Relaxed structures from a DFT study of the C11b WSi2(110) / 7 atomic planes of N-terminated rock-salt TaN(111) / C11b WSi2(110) junction

They can include metastable forms and reference structures, such as a clean host or a free molecule. Learned potentials proposed many of the starting structures, and made any amorphous part.

The stack (N28Si60Ta21W30), relaxed in r2SCAN under constraints:
139
Lattice="7.9443 0 0 -3.9721 6.9163 0 0 0 43" pbc="T T F"
Si 0.38 1.844 5.488
W 3.045 1.844 5.488
Si 5.71 1.844 5.488
W -0.927 4.15 5.488
Si 1.738 4.15 5.488
Si 4.352 4.15 5.488
Si -2.234 6.455 5.488
Si 0.38 6.455 5.488
W 3.045 6.455 5.488
W -0.927 1.844 7.747
Si 1.738 1.844 7.747
Si 4.352 1.844 7.747
Si -2.234 4.15 7.747
Si 0.38 4.15 7.747
W 3.045 4.15 7.747
Si -3.592 6.455 7.747
W -0.927 6.455 7.747
Si 1.738 6.455 7.747
Si 0.388 1.846 10.003
W 3.04 1.846 9.994
Si 5.709 1.844 10.021
W -0.919 4.147 9.988
Si 1.719 4.147 10.005
Si 4.348 4.147 10.011
Si -2.23 6.46 10.008
Si 0.397 6.453 9.982
W 3.037 6.458 9.991
W -0.927 1.857 12.242
W 3.04 4.135 12.222
Si -2.216 4.155 12.237
Si -3.594 6.476 12.207
W -0.929 6.464 12.185
Si 4.332 1.797 12.257
Si 1.716 1.881 12.348
Si 0.383 4.174 12.346
Si 1.722 6.425 12.322
Si 4.347 3.982 14.305
Si -2.236 6.524 14.254
Si 5.698 1.811 14.385
W 3.182 6.393 14.443
W -0.973 4.262 14.527
W 2.949 1.778 14.629
Si 0.23 1.87 14.878
Si 1.656 4.202 14.935
Si 0.645 6.639 15.033
Ta 4.998 4.914 16.486
N -0.97 5.09 16.549
N 3.595 6.346 16.53
N 2.24 1.151 16.613
N -0.533 2.161 16.57
N 4.42 3.064 16.74
N 1.68 4.145 16.736
N 4.942 0.073 16.754
Ta 0.501 0.806 17.831
Ta 5.588 1.798 17.851
Ta 2.775 2.739 17.902
Ta -0.053 3.766 17.887
Ta -0.672 6.681 17.948
Ta 2.172 5.771 17.955
N -0.615 2.061 19.232
N 3.891 6.109 19.211
N 5.058 0.227 19.283
N 2.168 1.124 19.254
N 1.56 3.994 19.324
N -1.306 5.05 19.284
N 4.37 2.954 19.373
Ta -1.849 3.423 20.326
Ta 3.293 4.538 20.474
Ta 0.431 5.467 20.471
Ta -2.469 6.42 20.63
Ta 6.854 0.44 20.698
Ta 3.822 1.294 20.692
Ta 1.003 2.297 20.712
N 5.04 4.621 21.672
N 5.583 1.856 21.781
N 2.779 2.792 21.79
N -0.115 3.769 21.803
N 2.1 5.697 21.812
N -0.686 6.504 21.981
N 0.431 0.532 22.12
Ta 2.166 1.111 23.137
Ta 5.111 0.189 23.16
Ta -0.636 2.055 23.163
Ta 4.426 3.212 23.185
Ta 1.738 4.089 23.175
Ta -1.019 5.097 23.47
N 3.905 1.499 24.078
N -1.803 3.451 24.124
N 3.425 4.594 24.168
N 1.088 2.493 24.254
N 0.678 5.439 24.475
N -2.057 6.371 24.528
N 6.476 0.787 24.612
Ta 3.943 6.345 24.835
Si 0.674 5.367 26.315
W 6.07 0.861 26.743
Si 3.378 0.866 26.761
Si 4.728 3.07 26.761
Si -0.643 3.197 26.829
W -1.951 5.475 26.784
Si 0.711 0.877 26.933
W 1.958 3.053 26.882
Si 3.283 5.189 26.884
Si 4.694 0.791 28.978
Si 7.29 0.809 29.023
Si 0.705 3.139 29.033
Si 3.343 3.089 29.025
Si -0.622 5.434 28.983
Si 4.696 5.415 29.016
W 2.033 0.795 29.073
W 5.994 3.12 29.068
W 2.042 5.428 29.066
Si 0.714 0.807 31.291
Si 3.347 0.804 31.297
W 5.995 0.812 31.304
Si -0.634 3.113 31.292
W 2.026 3.11 31.301
Si 4.684 3.115 31.296
W -1.941 5.416 31.302
Si 0.708 5.419 31.299
Si 3.334 5.419 31.27
W 2.025 0.807 33.547
Si 4.69 0.807 33.547
Si 7.304 0.807 33.547
Si 0.718 3.112 33.547
Si 3.332 3.112 33.547
W 5.997 3.112 33.547
Si -0.64 5.418 33.547
W 2.025 5.418 33.547
Si 4.69 5.418 33.547
Si 0.718 0.807 35.805
Si 3.332 0.807 35.805
W 5.997 0.807 35.805
Si -0.64 3.112 35.805
W 2.025 3.112 35.805
Si 4.69 3.112 35.805
W -1.947 5.418 35.805
Si 0.718 5.418 35.805
Si 3.332 5.418 35.805

The stack (N28Si60Ta21W30), relaxed in r2SCAN under constraints:
139
Lattice="7.9443 0 0 -3.9721 6.9163 0 0 0 43" pbc="T T F"
Si 0.182 1.96 5.365
W 2.847 1.96 5.365
Si 5.512 1.96 5.365
W -1.125 4.265 5.365
Si 1.54 4.265 5.365
Si 4.154 4.265 5.365
Si -2.433 6.571 5.365
Si 0.182 6.571 5.365
W 2.847 6.571 5.365
W -1.125 1.96 7.624
Si 1.54 1.96 7.624
Si 4.154 1.96 7.624
Si -2.433 4.265 7.624
Si 0.182 4.265 7.624
W 2.847 4.265 7.624
W -1.125 6.571 7.624
Si 1.54 6.571 7.624
Si 4.154 6.571 7.624
Si 0.192 1.963 9.883
W 2.847 1.957 9.857
Si 5.503 1.962 9.885
W -1.125 4.27 9.857
Si 1.533 4.263 9.886
Si 4.162 4.263 9.887
Si -2.438 6.571 9.892
Si 0.187 6.57 9.896
W 2.848 6.57 9.866
Si 4.174 1.956 12.148
W 6.816 1.952 12.085
Si 0.206 4.27 12.147
W 2.85 4.273 12.097
W -1.122 6.569 12.123
Si 1.515 1.952 12.16
Si 5.486 4.271 12.154
Si 1.542 6.571 12.172
Si 4.156 6.572 12.171
W 2.816 1.935 14.28
W -1.112 4.276 14.269
W 2.851 6.59 14.31
Si 0.139 2.005 14.435
Si 5.551 1.991 14.427
Si 1.574 4.252 14.45
Si 0.177 6.596 14.443
Si 4.093 4.23 14.47
Si -2.445 6.515 14.485
Ta 2.348 1.333 16.875
Ta -1.004 4.983 16.874
N -2.307 6.415 17.25
N 6.997 0.481 17.649
N 1.104 2.626 17.569
N 0.738 5.462 17.577
N 4.078 1.449 17.691
N -1.647 3.444 17.8
N 3.571 4.315 17.769
Ta 1.793 4.186 18.725
Ta 4.131 6.03 18.658
Ta 5.282 0.131 18.796
Ta -0.497 2.105 18.776
Ta 4.67 2.955 18.861
N 7.024 0.431 20.123
N 1.219 2.502 20.183
N 4.165 1.39 20.339
N 3.589 4.368 20.29
N 0.8 5.373 20.27
N -2.261 6.288 20.288
N -1.605 3.251 20.357
Ta -0.552 6.55 21.396
Ta 2.813 2.717 21.5
Ta -2.554 4.65 21.543
Ta 2.472 5.848 21.537
Ta 0.661 0.832 21.552
Ta 5.861 1.593 21.607
Ta 0.119 3.746 21.587
N 2.556 1.073 22.627
N 5.209 0.063 22.838
N 4.615 3.041 22.805
N 1.9 4.064 22.751
N 4.088 5.996 22.818
N -0.346 2.008 22.915
N -1.078 5.156 22.863
Ta -1.462 3.378 23.985
Ta 0.672 5.289 23.977
Ta 3.997 1.301 24.228
Ta 3.565 4.393 24.23
Ta 7.22 0.499 24.467
N 5.81 1.671 25.052
N 2.454 5.736 25.08
N 2.981 2.71 25.17
N 5.222 4.596 25.213
N 0.106 3.789 25.274
N -0.39 6.662 25.293
N 0.702 0.748 25.783
Ta -2.045 6.12 26.148
Ta 1.32 2.62 26.165
Si 0.555 0.875 28.61
Si 3.18 0.952 28.589
Si -0.84 3.253 28.583
Si 4.573 3.255 28.598
Si 0.593 5.536 28.588
Si 3.126 5.504 28.583
W 1.838 3.206 28.726
W -2.078 5.552 28.749
W 5.849 0.932 28.756
W 1.878 0.926 30.916
Si 4.536 0.925 30.873
Si 7.155 0.927 30.884
Si 0.539 3.224 30.868
Si 3.198 3.224 30.883
W 5.843 3.226 30.942
Si -0.766 5.541 30.888
W 1.876 5.536 30.935
Si 4.515 5.538 30.883
Si 0.561 0.926 33.148
Si 3.187 0.925 33.146
Si 4.529 3.233 33.15
W 5.846 0.924 33.168
Si -0.783 3.234 33.153
W 1.873 3.227 33.177
W -2.098 5.54 33.177
Si 0.559 5.532 33.152
Si 3.189 5.533 33.151
W 1.873 0.925 35.412
Si 4.538 0.925 35.412
Si 7.152 0.925 35.412
Si 0.566 3.23 35.412
Si 3.18 3.23 35.412
W 5.845 3.23 35.412
Si -0.792 5.536 35.412
W 1.873 5.536 35.412
Si 4.538 5.536 35.412
Si 0.566 0.925 37.671
Si 3.18 0.925 37.671
W 5.845 0.925 37.671
Si -0.792 3.23 37.671
W 1.873 3.23 37.671
Si 4.538 3.23 37.671
W -2.099 5.536 37.671
Si 0.566 5.536 37.671
Si 3.18 5.536 37.671

The stack (N28Si60Ta21W30), relaxed in r2SCAN under constraints:
139
Lattice="7.9443 0 0 -3.9721 6.9163 0 0 0 43" pbc="T T F"
Si 2.102 0.692 5.187
W 4.767 0.692 5.187
Si 7.432 0.692 5.187
W 0.794 2.997 5.187
Si 3.459 2.997 5.187
Si 6.074 2.997 5.187
Si -0.513 5.303 5.187
Si 2.102 5.303 5.187
W 4.767 5.303 5.187
W 0.794 0.692 7.445
Si 3.459 0.692 7.445
Si 6.074 0.692 7.445
Si -0.513 2.997 7.445
Si 2.102 2.997 7.445
W 4.767 2.997 7.445
Si -1.871 5.303 7.445
W 0.794 5.303 7.445
Si 3.459 5.303 7.445
Si 2.102 0.692 9.711
W 4.766 0.694 9.688
Si 7.43 0.69 9.705
W 0.796 2.997 9.701
Si 3.457 2.994 9.703
Si 6.076 2.995 9.705
Si -0.524 5.306 9.699
Si 2.109 5.304 9.694
W 4.767 5.299 9.69
W 0.792 5.323 11.926
W 0.799 0.679 11.958
Si 3.442 0.696 11.962
Si 6.1 0.702 11.956
Si -0.518 2.987 11.983
Si 2.109 2.995 11.967
W 4.782 3.008 11.952
Si -1.867 5.306 11.989
Si 3.463 5.304 11.964
W 4.766 0.689 14.105
W 0.796 2.976 14.101
Si 2.087 5.225 14.104
Si 3.467 2.981 14.224
Si -0.516 5.193 14.168
W 4.757 5.298 14.215
Si 7.379 0.696 14.307
Si 2.132 0.786 14.274
Si 6.069 3.036 14.333
Ta -0.436 6.649 16.428
Ta 0.796 0.811 16.632
Ta 2.423 5.443 16.627
Ta 5.796 1.666 16.662
Ta 5.315 4.566 16.807
N -0.791 4.879 17.33
N 4.155 6.008 17.446
N 1.292 6.852 17.404
N 2.538 1.079 17.472
N -0.396 2.08 17.48
N 4.597 2.909 17.549
N 1.876 3.95 17.678
Ta 0.078 3.604 18.728
Ta 2.918 2.581 18.841
N -1.102 4.816 20.073
N 5.033 0.022 20.24
N 2.31 1.116 20.233
N -0.507 2.123 20.195
N 1.68 3.799 20.226
N 3.943 5.82 20.203
N 4.427 2.936 20.252
Ta 6.844 0.35 20.974
Ta -2.299 6.286 21.069
Ta 0.601 5.306 21.163
Ta -1.83 3.254 21.292
Ta 3.905 1.289 21.549
Ta 3.343 4.322 21.528
Ta 1.062 2.311 21.771
N 0.533 0.562 22.267
N 5.709 1.578 22.442
N -0.105 3.723 22.514
N 5.215 4.697 22.467
N 2.263 5.744 22.472
N -0.567 6.509 22.471
N 2.839 2.669 22.551
Ta -1.174 4.844 23.932
Ta 5.499 0.058 23.959
N 0.614 5.361 24.753
N 6.956 0.224 25.113
N 4.221 1.343 25.083
N -1.411 3.301 25.109
N -2.026 6.274 25.142
N 1.296 2.335 25.171
N 3.468 4.241 25.375
Ta 1.582 4.125 25.881
Ta 2.528 1.025 26.006
Ta 4.841 2.94 26.024
Ta 4.284 5.904 26.114
Ta -0.384 1.813 26.2
Si 2.329 0.134 28.41
W 4.957 0.267 28.431
Si 7.636 0.282 28.375
Si 3.592 2.614 28.362
Si 6.255 2.677 28.373
Si -0.305 4.896 28.372
Si 2.309 4.948 28.4
W 0.988 2.659 28.48
W 4.958 4.864 28.559
Si 3.67 0.291 30.614
Si 6.27 0.291 30.61
Si -0.32 2.596 30.643
Si 2.315 2.593 30.647
W 0.996 0.301 30.654
W 4.969 2.579 30.675
Si -1.642 4.898 30.682
W 0.998 4.905 30.689
Si 3.637 4.898 30.668
Si 2.311 0.292 32.907
W 4.968 0.286 32.92
Si 7.626 0.289 32.903
W 0.996 2.592 32.928
Si 3.655 2.593 32.911
Si 6.279 2.592 32.906
Si -0.313 4.9 32.92
Si 2.306 4.898 32.916
W 4.97 4.902 32.924
W 0.996 0.289 35.17
Si 3.661 0.289 35.17
Si 6.275 0.289 35.17
Si -0.311 2.594 35.17
Si 2.303 2.594 35.17
W 4.968 2.594 35.17
Si -1.669 4.9 35.17
W 0.996 4.9 35.17
Si 3.661 4.9 35.17
Si 2.303 0.289 37.428
W 4.968 0.289 37.428
Si 7.633 0.289 37.428
W 0.996 2.594 37.428
Si 3.661 2.594 37.428
Si 6.275 2.594 37.428
Si -0.311 4.9 37.428
Si 2.303 4.9 37.428
W 4.968 4.9 37.428

The stack (N28Si60Ta21W30), relaxed in r2SCAN under constraints:
139
Lattice="7.9443 0 0 -3.9721 6.9163 0 0 0 43" pbc="T T F"
Si 0.91 0.461 5.073
W 3.575 0.461 5.073
Si 6.24 0.461 5.073
W -0.397 2.767 5.073
Si 2.268 2.767 5.073
Si 4.882 2.767 5.073
Si -1.704 5.072 5.073
Si 0.91 5.072 5.073
W 3.575 5.072 5.073
Si 2.268 0.461 7.331
Si 4.882 0.461 7.331
W 7.547 0.461 7.331
Si 0.91 2.767 7.331
W 3.575 2.767 7.331
Si 6.24 2.767 7.331
W -0.397 5.072 7.331
Si 2.268 5.072 7.331
Si 4.882 5.072 7.331
Si 0.913 0.461 9.581
W 3.576 0.462 9.578
Si 6.239 0.463 9.585
W -0.395 2.767 9.586
Si 2.262 2.767 9.591
Si 4.889 2.768 9.592
Si -1.708 5.07 9.585
Si 0.911 5.07 9.586
W 3.573 5.07 9.584
Si 2.254 0.467 11.829
Si 4.895 0.463 11.826
W 7.547 0.461 11.831
W 3.58 2.759 11.849
W -0.402 5.079 11.83
Si 2.254 5.07 11.844
Si 4.889 5.067 11.843
Si 0.899 2.763 11.889
Si 6.251 2.765 11.89
W 3.567 0.452 14.004
W 3.576 5.097 14.029
Si 6.288 0.385 14.082
Si 0.956 0.477 14.106
Si 4.92 2.715 14.112
W -0.388 2.777 14.104
Si 2.238 2.895 14.09
Si -1.777 5.059 14.094
Si 0.863 5.107 14.118
Ta 5.219 1.033 16.349
Ta 2.319 1.665 16.365
Ta -0.773 5.749 16.398
Ta 4.876 3.915 16.501
Ta 1.902 4.546 16.541
Ta 3.934 6.819 16.541
N 4.011 2.296 17.212
N 0.962 6.129 17.185
N -2.193 6.902 17.217
N 3.572 5.087 17.394
N 6.869 1.239 17.501
N 1.295 2.988 17.539
N -1.425 4.177 17.514
Ta -0.387 2.821 18.542
N 3.452 0.434 19.89
N 5.875 2.451 20.033
N -2.814 5.373 20.009
N 0.509 1.495 20.061
N 2.854 3.488 20.131
N 0.082 4.215 20.128
N 2.332 6.226 20.152
Ta -1.036 5.663 20.76
Ta 5.202 0.751 20.865
Ta 2.318 1.814 20.86
Ta 4.622 3.72 20.927
Ta 3.977 6.719 21.038
Ta 1.788 4.702 21.507
Ta -0.52 2.713 21.673
N 1.829 0.072 22.239
N 6.811 0.993 22.24
N 4 1.915 22.196
N 0.511 6.094 22.236
N 1.282 2.977 22.324
N -1.751 4.141 22.293
N 3.595 5.021 22.36
Ta 3.293 0.425 23.389
Ta -2.863 5.005 23.819
N -1.051 5.663 24.561
N -3.692 6.551 24.802
N 2.531 1.637 24.895
N 4.707 3.511 24.959
N -0.46 2.739 25.134
N 1.855 4.634 25.084
Ta 0.762 1.329 25.716
Ta 0.01 4.56 25.701
Ta 2.967 3.239 25.933
N 5.145 0.323 26.115
Ta 5.759 2.154 26.058
Ta 2.823 6.145 26.086
Si 0.049 0.298 28.148
Si 2.617 0.188 28.249
W 5.262 0.211 28.312
W 1.373 2.512 28.318
Si 4.02 2.452 28.259
W -2.627 4.824 28.291
Si 2.678 4.763 28.287
Si -0.009 4.851 28.298
Si -1.261 2.58 28.367
W 1.325 0.23 30.532
Si 3.979 0.212 30.526
Si 6.632 0.217 30.481
Si 0.039 2.523 30.546
Si 2.661 2.524 30.514
W 5.306 2.52 30.539
Si -1.342 4.835 30.492
W 1.343 4.828 30.525
Si 4.009 4.834 30.481
Si 0.024 0.219 32.775
Si 2.643 0.22 32.771
W 5.308 0.219 32.778
Si -1.323 2.523 32.783
W 1.339 2.529 32.791
Si 3.997 2.525 32.783
W -2.636 4.83 32.779
Si 0.022 4.833 32.778
Si 2.654 4.833 32.773
W 1.337 0.221 35.033
Si 4.002 0.221 35.033
Si 6.616 0.221 35.033
Si 0.029 2.527 35.033
Si 2.644 2.527 35.033
W 5.309 2.527 35.033
Si -1.328 4.832 35.033
W 1.337 4.832 35.033
Si 4.002 4.832 35.033
Si 0.03 0.221 37.291
Si 2.644 0.221 37.291
W 5.309 0.221 37.291
Si -1.328 2.527 37.291
W 1.337 2.527 37.291
Si 4.002 2.527 37.291
W -2.635 4.832 37.291
Si 0.029 4.832 37.291
Si 2.644 4.832 37.291

The stack (N28Si58Ta21W29), relaxed in r2SCAN under constraints:
136
Lattice="7.9443 0 0 -3.9721 6.9163 0 0 0 43" pbc="T T F"
Si 1.307 0 5.578
W 3.972 0 5.578
Si 6.637 0 5.578
W 0 2.305 5.578
Si 2.665 2.305 5.578
Si 5.279 2.305 5.578
Si -1.307 4.611 5.578
Si 1.307 4.611 5.578
W 3.972 4.611 5.578
W 0 0 7.837
Si 2.665 0 7.837
Si 5.279 0 7.837
Si -1.307 2.305 7.837
Si 1.307 2.305 7.837
W 3.972 2.305 7.837
W 0 4.611 7.837
Si 2.665 4.611 7.837
Si 5.279 4.611 7.837
W 3.968 0.006 10.088
W 0.003 2.307 10.069
Si 2.646 2.305 10.089
Si 5.287 2.303 10.079
Si -1.314 4.621 10.109
Si 1.318 4.619 10.081
W 3.964 4.605 10.077
Si -2.669 6.912 10.111
Si 2.665 6.909 10.125
Si -1.26 2.287 12.314
W 3.97 2.321 12.295
W -0.012 4.606 12.29
W 3.958 6.915 12.321
Si 2.635 0.003 12.39
Si 1.263 2.295 12.383
Si 2.62 4.63 12.394
Si 5.263 4.635 12.357
Si 1.335 6.897 12.401
Si 5.395 2.32 14.345
Si 2.585 2.293 14.417
Si -1.216 4.539 14.477
W 3.96 0.159 14.557
W 3.851 4.493 14.573
W 0.07 2.328 14.753
Si 2.748 6.885 15.036
Si 1.183 4.758 15.118
Si -2.482 6.488 15.137
N 3.881 0.578 16.649
Ta 4.414 2.513 16.62
N 3.393 4.201 16.74
N 1.101 2.054 16.762
N 6.779 0.066 16.858
N -1.648 2.979 16.894
N 0.685 4.893 16.86
N -2.339 6.022 16.853
Ta 2.279 0.711 18.009
Ta -1.09 4.61 18.015
Ta -0.507 1.713 18.058
Ta 1.803 3.657 18.071
Ta 3.95 5.683 18.086
Ta 1.132 6.562 18.063
N 4.031 1.015 19.263
N -2.212 5.952 19.349
N 0.585 4.979 19.443
N 6.828 0.092 19.483
N 1.162 2.092 19.476
N -1.53 3.056 19.495
N 3.408 4.066 19.533
Ta 5.578 1.495 20.61
Ta 0.728 0.355 20.724
Ta 3.015 2.222 20.697
Ta 5.172 4.322 20.696
Ta 2.256 5.336 20.843
Ta -0.605 6.358 20.76
Ta 0.041 3.469 20.914
N -0.556 1.655 21.85
N 1.897 3.608 21.981
N 1.187 6.747 21.962
N 4.571 2.843 22.094
N 4.041 5.722 22.072
N 2.225 0.68 22.207
N -1.286 4.832 22.18
Ta 4.05 1.116 23.222
Ta 0.637 5.026 23.209
Ta 1.055 2.188 23.3
Ta -1.604 3.003 23.311
Ta 6.773 0.259 23.373
Ta 3.34 4.147 23.444
Ta -2.184 6.019 23.794
N 2.832 2.45 24.445
N 2.308 5.451 24.372
N 0.514 0.493 24.522
N -0.355 6.425 24.453
N 5.632 1.478 24.64
N 0.075 3.467 24.589
N 5.073 4.269 24.583
Si 2.716 2.18 26.192
Si 4.999 1.418 26.294
Si -0.067 3.731 26.315
Si -2.36 4.375 26.28
W 1.001 0.437 26.435
W -0.731 6.368 26.447
W 1.278 2.861 28.337
Si -1.431 2.829 28.417
Si 3.913 2.913 28.377
Si -0.155 0.521 28.548
Si -0.011 5.148 28.49
Si 2.563 5.174 28.455
Si 2.576 0.613 28.596
W 5.23 0.577 28.587
W -2.74 5.141 28.552
Si -0.069 2.849 30.704
Si 2.561 2.873 30.705
W 5.219 2.854 30.749
Si -1.412 5.15 30.725
W 1.233 5.14 30.741
Si 3.885 5.157 30.729
Si 6.529 0.546 30.766
W 1.245 0.57 30.754
Si 3.904 0.564 30.762
Si -0.07 0.553 32.995
Si 2.545 0.553 32.995
W 5.21 0.553 32.995
Si -1.427 2.859 32.995
W 1.238 2.859 32.995
Si 3.903 2.859 32.995
W -2.735 5.164 32.995
Si -0.069 5.164 32.995
Si 2.545 5.164 32.995
W 1.238 0.553 35.254
Si 3.903 0.553 35.254
Si 6.518 0.553 35.254
Si -0.069 2.859 35.254
Si 2.545 2.859 35.254
W 5.21 2.859 35.254
Si -1.427 5.164 35.254
W 1.238 5.164 35.254
Si 3.903 5.164 35.254

The stack (N28Si58Ta21W29), relaxed in r2SCAN under constraints:
136
Lattice="7.9443 0 0 -3.9721 6.9163 0 0 0 43" pbc="T T F"
Si 1.307 0 6.5
W 3.972 0 6.5
Si 6.637 0 6.5
W 0 2.305 6.5
Si 2.665 2.305 6.5
Si 5.279 2.305 6.5
Si -1.307 4.611 6.5
Si 1.307 4.611 6.5
W 3.972 4.611 6.5
W 0 0 8.759
Si 2.665 0 8.759
Si 5.279 0 8.759
Si -1.307 2.305 8.759
Si 1.307 2.305 8.759
W 3.972 2.305 8.759
W 0 4.611 8.759
Si 2.665 4.611 8.759
Si 5.279 4.611 8.759
W 3.973 0.014 11.015
W -0.001 2.307 11.005
Si 2.672 2.308 11.008
Si 5.27 2.303 11.009
Si -1.306 4.613 11.021
Si 1.314 4.615 11.018
W 3.971 4.594 11.019
Si -2.668 6.913 11.016
Si 2.66 6.913 11.015
Si 1.333 2.305 13.207
Si 6.61 2.31 13.208
W 3.977 6.887 13.242
Si 5.276 -0.001 13.318
W 3.968 2.301 13.321
W -0.003 4.647 13.253
Si 2.675 4.617 13.33
Si 5.277 4.616 13.286
Si -1.309 6.912 13.268
W -0.002 2.306 15.293
Si 2.535 2.17 15.536
Si 5.377 2.414 15.533
Si -1.225 4.615 15.522
Si -2.751 6.911 15.523
Si 6.54 0.112 15.577
Si 1.421 4.529 15.576
W 3.95 4.673 15.637
W 0.035 6.881 15.629
N 5.004 3.207 17.144
N 5.701 0.289 17.238
N 2.874 1.37 17.168
N 2.273 4.388 17.229
N -0.599 5.265 17.159
N -3.327 6.247 17.17
N -0.005 2.305 17.385
Ta 3.972 0.002 18.51
Ta 1.132 1.004 18.523
Ta 6.255 1.961 18.528
Ta 3.402 2.964 18.525
Ta 0.565 3.956 18.527
Ta -2.273 4.931 18.473
Ta 2.834 5.93 18.539
N 5.123 3.239 19.841
N -0.567 5.304 19.828
N -3.407 6.26 19.84
N 5.642 0.325 19.939
N 2.832 1.291 19.896
N 2.279 4.284 19.923
N -0.006 2.33 19.953
Ta 4.134 4.603 21.207
Ta 7.343 0.638 21.323
Ta 4.454 1.664 21.317
Ta 1.728 2.634 21.31
Ta -1.188 3.772 21.257
Ta 1.116 5.557 21.311
Ta -1.763 6.465 21.252
N 6.241 2 22.45
N 4.017 0.016 22.481
N 1.096 0.924 22.523
N 3.386 3.106 22.518
N 0.476 3.775 22.543
N 2.923 5.946 22.469
N -2.419 4.998 22.731
Ta 2.826 1.341 23.671
Ta 2.177 4.416 23.73
Ta -0.554 5.289 23.68
Ta 5.066 3.2 23.791
Ta -0.159 2.082 23.994
Ta -3.516 6.43 24.171
N 1.649 2.744 24.782
N -1.581 6.588 24.88
N 6.725 0.637 24.982
N -1.2 3.631 24.981
N 3.869 4.559 24.957
N 1.018 5.398 25.004
N 4.331 1.784 25.171
Ta 5.129 0.065 26.056
Si 1.31 2.492 26.485
W -0.237 0.68 26.748
Si -1.323 4.056 26.692
Si 4.278 4.658 26.668
Si 3.574 2.114 26.788
W -1.924 6.641 26.842
W -0.058 3.168 28.736
Si 6.459 0.857 28.817
Si 5.187 3.163 28.807
Si 1.237 5.495 28.76
Si 1.236 0.927 28.944
W 3.903 0.908 28.923
Si 2.559 3.263 28.87
Si -1.365 5.441 28.91
W 3.886 5.481 28.94
W -0.076 0.898 31.12
Si 2.581 0.886 31.131
Si 5.209 0.873 31.109
Si -1.391 3.17 31.077
Si 1.231 3.196 31.101
W 3.89 3.181 31.125
Si -2.737 5.478 31.111
W -0.082 5.475 31.097
Si 2.559 5.504 31.099
Si 1.224 0.879 33.364
W 3.889 0.879 33.364
Si 6.554 0.879 33.364
W -0.083 3.185 33.364
Si 2.582 3.185 33.364
Si 5.197 3.185 33.364
Si -1.39 5.49 33.364
Si 1.224 5.49 33.364
W 3.889 5.49 33.364
W -0.083 0.879 35.623
Si 2.582 0.879 35.623
Si 5.197 0.879 35.623
Si -1.39 3.185 35.623
Si 1.224 3.185 35.623
W 3.889 3.185 35.623
Si -2.748 5.49 35.623
W -0.083 5.49 35.623
Si 2.582 5.49 35.623

The stack (N28Si58Ta21W29), relaxed in r2SCAN under constraints:
136
Lattice="7.9443 0 0 -3.9721 6.9163 0 0 0 43" pbc="T T F"
Si 1.307 0 6.5
W 3.972 0 6.5
Si 6.637 0 6.5
W 0 2.305 6.5
Si 2.665 2.305 6.5
Si 5.279 2.305 6.5
Si -1.307 4.611 6.5
Si 1.307 4.611 6.5
W 3.972 4.611 6.5
W 0 0 8.759
Si 2.665 0 8.759
Si 5.279 0 8.759
Si -1.307 2.305 8.759
Si 1.307 2.305 8.759
W 3.972 2.305 8.759
W 0 4.611 8.759
Si 2.665 4.611 8.759
Si 5.279 4.611 8.759
W 3.973 0.015 11.016
W 0 2.306 11.006
Si 2.672 2.308 11.008
Si 5.271 2.303 11.009
Si -1.305 4.613 11.02
Si 1.314 4.615 11.018
W 3.972 4.593 11.021
Si -2.668 6.913 11.016
Si 2.661 6.913 11.014
Si 1.33 2.306 13.212
Si 6.614 2.311 13.207
W 3.978 6.888 13.243
W 3.969 2.301 13.328
W -0.002 4.645 13.251
Si 2.676 4.617 13.33
Si 5.281 4.616 13.289
Si -1.307 6.912 13.267
Si 1.303 6.914 13.315
W -0.002 2.304 15.304
Si 2.532 2.161 15.539
Si 5.384 2.425 15.517
Si -1.208 4.619 15.536
Si -2.743 6.91 15.525
Si 6.543 0.104 15.56
Si 1.417 4.523 15.579
W 3.95 4.675 15.633
W 0.032 6.874 15.632
N 5.001 3.217 17.127
N 5.686 0.278 17.205
N 2.878 1.375 17.182
N 2.262 4.383 17.232
N -0.588 5.257 17.198
N -3.307 6.258 17.175
N 0.02 2.324 17.411
Ta 1.165 1.025 18.544
Ta 6.23 1.965 18.5
Ta 3.403 2.976 18.511
Ta -2.274 4.951 18.488
Ta 2.851 5.924 18.511
Ta -0.005 6.915 18.527
Ta 0.573 3.962 18.576
N 5.673 0.322 19.788
N 5.114 3.279 19.772
N -3.356 6.286 19.832
N 2.912 1.333 19.98
N 0.121 2.341 19.996
N 2.336 4.289 19.955
N -0.484 5.287 19.972
Ta 7.325 0.658 21.245
Ta 4.855 1.693 21.221
Ta 4.264 4.649 21.211
Ta -1.729 6.495 21.231
Ta -1.201 3.596 21.273
Ta 1.393 5.711 21.258
Ta 1.825 2.655 21.381
N 4.095 0.017 22.469
N 3.581 2.967 22.513
N 0.687 3.975 22.52
N 1.265 0.97 22.556
N 3.066 5.936 22.592
N 6.465 1.974 22.717
N -2.079 4.971 22.705
Ta 3.055 1.323 23.898
Ta 2.503 4.321 23.943
Ta -0.322 5.262 23.925
Ta 0.212 2.317 24.016
Ta 5.347 3.309 23.982
Ta 5.944 0.312 24.059
Ta -3.207 6.256 24.075
N 4.167 0.003 25.1
N 3.599 3.007 25.127
N 3.055 5.903 25.15
N 1.336 1.028 25.217
N 0.838 3.969 25.192
N 6.441 2.041 25.306
N -2.009 4.898 25.261
Si 3.558 2.701 26.842
Si 0.767 4.216 26.928
Si -1.507 4.977 26.918
W 1.938 0.853 27.037
Si 5.879 1.981 26.96
W 0.272 6.871 27.093
Si -0.531 3.304 29.039
W 2.163 3.313 28.977
Si 4.805 3.399 29.011
Si 0.744 0.98 29.148
Si 3.449 5.642 29.11
W 6.121 1.047 29.222
Si 3.477 1.074 29.234
W -1.849 5.611 29.223
Si 0.892 5.612 29.151
Si 0.829 3.311 31.344
Si 3.46 3.334 31.345
Si -0.511 1.012 31.397
W 2.143 1.039 31.389
Si 4.803 1.028 31.403
W -1.825 3.318 31.39
Si -3.16 5.623 31.38
Si -0.508 5.613 31.377
W 2.136 5.604 31.39
Si 0.833 1.016 33.636
Si 3.448 1.016 33.636
W 6.112 1.016 33.636
Si -0.525 3.322 33.636
W 2.14 3.322 33.636
Si 4.805 3.322 33.636
W -1.832 5.627 33.636
Si 0.833 5.627 33.636
Si 3.448 5.627 33.636
Si -0.524 1.016 35.895
W 2.14 1.016 35.895
Si 4.805 1.016 35.895
W -1.832 3.322 35.895
Si 0.833 3.322 35.895
Si 3.448 3.322 35.895
Si -3.139 5.627 35.895
Si -0.525 5.627 35.895
W 2.14 5.627 35.895
